DFT results

Q: What does rSCAN give for a Ta-on-Ni substitution (14-fold site) in Ti3Ni4 in R-3, #148 (sublattice concentration 1/16) (remark: doubtful: it includes the strain energy of another functional's geometry)?
A: The substitution energy is 1.44 eV.

Task: estimate the OFR2 result for a Lu-on-Zr substitution in 1T-ZrTe2 in P-3m1, #164 (sublattice concentration 1/9) (remark: doubtful: it includes the strain energy of another functional's geometry).
Answer: substitution energy -0.39 eV

Q: What does DFT-HSE06 give for a Sn-on-Si substitution in CrB-type ZrSi (sublattice concentration 1/12)?
A: The substitution energy is 1.63 eV.

Task: estimate the OFR2 result for In substituting for Si in Y6Si2SbTe3 in P-1 (1 in 6) (remark: doubtful: it includes the strain energy of another functional's geometry).
Answer: substitution energy 1.33 eV

Q: What does DFT-PBEsol give for a Hg-on-Al substitution in LaZn2Al2 in I4/mmm, #139 (sublattice concentration 1/10)?
A: The substitution energy is 0.27 eV.

Q: What does mBEEF give for a Se-on-Te substitution (next to 3 Cu and 1 Sn) in Cu2SnTe3 in Cm, #8 (sublattice concentration 1/15) (remark: doubtful: it includes the strain energy of another functional's geometry)?
A: The substitution energy is -0.05 eV.

Task: estimate the DFT-r2SCAN result for a Sc-on-Ta substitution in γ-Ba4Ta2O9 in P6_3/m, #176 (sublattice concentration 1/4).
Answer: substitution energy 4.96 eV

Q: What does DFT-r2SCAN give for an Ag-on-Ir substitution in Ir2ZnAl in P4/mmm, #123 (sublattice concentration 1/16) (remark: doubtful: it includes the strain energy of another functional's geometry)?
A: The substitution energy is 1.23 eV.